Formula & Symmetry & Case & Method & Remark & Result \\
\hline
Zr$_2$MgO$_5$ & Cmcm, #63 & - & SevenNet-0+D3(BJ) (machine-learned potential) & - & lowest optical phonon at the zone centre (negative if imaginary) 81.99 cm⁻¹ \\
bcc wolfram & - & (110) surface plane, slab thickness = 13.4 Å & DFT (PBE) & - & density of states within about 0.2 eV of the Fermi level 0.612 states/eV per atom \\
ilmenite-type lithium metaniobate & R$\bar{3}$, #148 & (0001) surface plane, slab thickness = 9.5 Å & DFT (PBEsol) & - & ionization potential 6.78 eV \\
PdPtSi & I$\bar{4}$m2, #119 & - & DFT (PBEsol) & without LO-TO splitting & highest zone-center phonon frequency 335 cm⁻¹ \\